## Cs<sub>2</sub>KAmCl<sub>6</sub> [Fm-3m]
r²SCAN+rVV10 results
CBM effective mass: 18.00 m_e

## Ba<sub>3</sub>Ge<sub>2</sub>N<sub>2</sub> [P2<sub>1</sub>/m]
r²SCAN+rVV10 results
N 2p PDOS per atom integrated over occupied states: 4.4
occupied N 2p band center relative to the Fermi level: -2.33 eV

## Bi<sub>3</sub>AsSe<sub>3</sub> [P2<sub>1</sub>/m]
r²SCAN+rVV10 results
occupied As 4p band center relative to the valence band maximum: -2.41 eV
Se 4p PDOS per atom integrated over occupied states: 4.5
occupied Se 4p band center relative to the valence band maximum: -2.31 eV

## La<sub>3</sub>Ir<sub>3</sub>Zn<sub>2</sub> [Cmcm]
r2SCAN results
imaginary part of the dielectric constant due to interband transitions at 3 eV: 15
imaginary part of the dielectric constant due to interband transitions at 5 eV: 6.9

## HfTcSn [I4/mmm]
r2SCAN results
imaginary part of the dielectric constant due to interband transitions at 0.5 eV: 13
imaginary part of the dielectric constant due to interband transitions at 0.75 eV: 13
imaginary part of the dielectric constant due to interband transitions at 1 eV: 15
imaginary part of the dielectric constant due to interband transitions at 1.25 eV: 15
imaginary part of the dielectric constant due to interband transitions at 1.5 eV: 19
imaginary part of the dielectric constant due to interband transitions at 2 eV: 20

## C<sub>40</sub>H<sub>32</sub>N<sub>2</sub>O<sub>2</sub> [C2]
r²SCAN+rVV10 results
C 2p PDOS per atom integrated over occupied states: 2.8
occupied C 2p band center relative to the valence band maximum: -5.20 eV
H 1s PDOS per atom integrated over occupied states: 0.7
occupied H 1s band center relative to the valence band maximum: -6.17 eV
O 2p PDOS per atom integrated over occupied states: 4.7
occupied O 2p band center relative to the valence band maximum: -4.74 eV

## Na<sub>4</sub>BaSi<sub>2</sub>Se<sub>6</sub> [C2]
r²SCAN+rVV10 results
average Bader charge of Na: 0.86 e
average Bader charge of Ba: 1.46 e
average Bader charge of Si: 1.67 e
average Bader charge of Se: -1.37 e

## KBr2F8 [C2/m]
r²SCAN+rVV10 results
CB effective mass m<sub>n</sub>* within the layers: 14 m_e
electron DOS mass m<sub>de</sub>: 7.0 m_e
CB effective density of states at 300 K: 4.7e+20 cm^-3
E(next same-spin CB) − E(lowest CB): 3.45 eV
effective mass of holes: 2.2 m_e
hole effective mass parallel to the layers: 5.8 m_e

## Y<sub>3</sub>Cu<sub>2</sub>Au<sub>4</sub> [C2/m]
r2SCAN results
C<sub>abs</sub>/V of a small sphere in water (400–700 nm): 31 μm²/μm³
C<sub>abs</sub>/V of a small sphere in water (700–1350 nm): 4.3 μm²/μm³

## HfCo4Ge2 [P42/mnm]
r2SCAN results
net spin moment: 0.90 μB/atom

## Ba<sub>2</sub>InAlO<sub>5</sub> [P6<sub>3</sub>/mmc]
r2SCAN results
conduction-band effective mass parallel to the ab plane: 0.49 m_e
c-axis electron effective mass: 0.49 m_e

## orthorhombic Y2IrAuAl4 [Amm2, No. 38]
r2SCAN results
CIELAB lightness L*: 78
a*: 1
b* coordinate in CIELAB colour space: 6
chroma (C*<sub>ab</sub>): 6